Task: estimate the HSE06 hybrid DFT result for the (010) surface of FeIr5 [Cm] (6.8 Å film).
Answer: E$_{vac}$ − E$_F$ 4.7 eV

Q: What does mBEEF give for a Pd2 Sn1 Y1(10-10) slab [P6$_3$/mmc] (slab thickness = 7.8 Å)?
A: The E$_{vac}$ − E$_F$ is 3.7 eV.

Q: What does GGA-PBEsol give for a Fe1 Sc2 Si2(010) slab [C2/m] (slab thickness = 7.9 Å)?
A: The E$_{vac}$ − E$_F$ is 4.1 eV.

Q: What does vdW-DF3-opt1 give for a Cu1 La1 Ru1 Y1(110) slab [F-43m] (slab thickness = 12.2 Å)?
A: The E$_{vac}$ − E$_F$ is 3.2 eV.

Task: estimate the GGA-PBEsol result for a Nb5 Ta4(100) slab [I4/mmm] (slab thickness = 9.8 Å).
Answer: E$_{vac}$ − E$_F$ 3.7 eV

Q: What does HSE06 hybrid DFT give for an Au2 Pb1 Y2(100) slab [P4$_2$/mnm] (slab thickness = 11.9 Å)?
A: The E$_{vac}$ − E$_F$ is 3.5 eV.

Task: estimate the HSE06 hybrid DFT result for an Ag2 Au2 La1(101) slab [I4/mmm] (slab thickness = 11.5 Å).
Answer: E$_{vac}$ − E$_F$ 4.0 eV

Q: What does r2SCAN meta-GGA give for a K1 O5 Ru1 Sr2(010) slab [Immm] (slab thickness = 12.2 Å) (remark: not the ground state)?
A: The E$_{vac}$ − E$_F$ is 4.3 eV.